DFT results

[r²SCAN] Pd3CuSb in P2_1/m, no. 11: number of 5p electrons per antimony atom in filled states = 3.3, E_F-referenced center of mass of the occupied Sb 5p partial DOS = -4.67 eV